First-principles data

crystal & space group & functional & result \\
\hline
Cu3PdO6 & P2/m & r²SCAN & Cu 3d partial density of states at the Fermi level per eV per Cu atom 0.35; Pd 4d partial density of states at the Fermi level per eV per Pd atom 0.089; O 2p partial density of states at the Fermi level per eV per O atom 0.19 \\
tetragonal SrScIn & P4/nmm & r²SCAN & Sr 4d partial density of states at the Fermi level per eV per Sr atom 0.050; Sc 3d partial density of states at the Fermi level per eV per Sc atom 0.13; In 5s partial density of states at the Fermi level per eV per In atom 0.001; In 5p partial density of states at the Fermi level per eV per In atom 0.17 \\
tetragonal Rh$_{2}$TaIn & I4/mmm & r²SCAN & Rh 4d partial density of states at the Fermi level per eV per Rh atom 0.41; Ta 5d partial density of states at the Fermi level per eV per Ta atom 0.65; In 5s partial density of states at the Fermi level per eV per In atom 0.003; In 5p partial density of states at the Fermi level per eV per In atom 0.17 \\
tetragonal SrRu$_{4}$Sn$_{6}$ & I$\bar{4}$2m & r²SCAN & Sr 4d partial density of states at the Fermi level per eV per Sr atom 0.35; Ru 4d partial density of states at the Fermi level per eV per Ru atom 0.88; Sn 5s partial density of states at the Fermi level per eV per Sn atom 0.025; Sn 5p partial density of states at the Fermi level per eV per Sn atom 0.29 \\
orthorhombic BaMgPd & Pnma & r²SCAN & Ba 5d partial density of states at the Fermi level per eV per Ba atom 0.60; Pd 4d partial density of states at the Fermi level per eV per Pd atom 0.080 \\
hexagonal Ni$_{3}$Cu$_{3}$Zn & P6$_{3}$/m & r²SCAN & Ni 3d partial density of states at the Fermi level per eV per Ni atom 0.83; Cu 3d partial density of states at the Fermi level per eV per Cu atom 0.12; Zn 3d partial density of states at the Fermi level per eV per Zn atom 0.009 \\
WFeCo2 & Fm-3m & r²SCAN & W 5d partial density of states at the Fermi level per eV per W atom 0.59; Fe 3d partial density of states at the Fermi level per eV per Fe atom 1.00; Co 3d partial density of states at the Fermi level per eV per Co atom 0.28 \\
tetragonal MgIn$_{5}$Sn$_{4}$ & P4/mmm & r²SCAN & In 5s partial density of states at the Fermi level per eV per In atom 0.14; In 5p partial density of states at the Fermi level per eV per In atom 0.32; Sn 5s partial density of states at the Fermi level per eV per Sn atom 0.075; Sn 5p partial density of states at the Fermi level per eV per Sn atom 0.48 \\
monoclinic Pt$_{3}$Zn$_{8}$ & C2/m & r²SCAN & Pt 5d partial density of states at the Fermi level per eV per Pt atom 0.14; Zn 3d partial density of states at the Fermi level per eV per Zn atom 0.006 \\
tetragonal LaMn$_{2}$Si$_{2}$B & P4/mmm & r²SCAN & La 5d partial density of states at the Fermi level per eV per La atom 0.34; La 4f partial density of states at the Fermi level per eV per La atom 0.069; Mn 3d partial density of states at the Fermi level per eV per Mn atom 0.40; Si 3p partial density of states at the Fermi level per eV per Si atom 0.13; B 2p partial density of states at the Fermi level per eV per B atom 0.14 \\
rhombohedral Sr$_{2}$Mg$_{3}$In & R$\bar{3}$m & r²SCAN & Sr 4d partial density of states at the Fermi level per eV per Sr atom 0.93; In 5s partial density of states at the Fermi level per eV per In atom 0.043; In 5p partial density of states at the Fermi level per eV per In atom 0.60 \\
orthorhombic ZrFe$_{4}$Ge$_{2}$ & Pnnm & r²SCAN & Zr 4d partial density of states at the Fermi level per eV per Zr atom 0.59; Fe 3d partial density of states at the Fermi level per eV per Fe atom 0.43; Ge 4s partial density of states at the Fermi level per eV per Ge atom 0.015; Ge 4p partial density of states at the Fermi level per eV per Ge atom 0.22 \\
Fe2Ni7 & P-31m & r²SCAN & Fe 3d partial density of states at the Fermi level per eV per Fe atom 0.58; Ni 3d partial density of states at the Fermi level per eV per Ni atom 0.72 \\
SrZrIr2Al & I-4m2 & r²SCAN & Sr 4d partial density of states at the Fermi level per eV per Sr atom 0.35; Zr 4d partial density of states at the Fermi level per eV per Zr atom 0.64; Ir 5d partial density of states at the Fermi level per eV per Ir atom 0.28; Al 3p partial density of states at the Fermi level per eV per Al atom 0.27 \\
TiW2Mn & F-43m & r²SCAN & Ti 3d partial density of states at the Fermi level per eV per Ti atom 0.50; W 5d partial density of states at the Fermi level per eV per W atom 0.34; Mn 3d partial density of states at the Fermi level per eV per Mn atom 0.64 \\
tetragonal Mg$_{4}$AgAl & I422 & r²SCAN & Ag 4d partial density of states at the Fermi level per eV per Ag atom 0.040; Al 3p partial density of states at the Fermi level per eV per Al atom 0.53 \\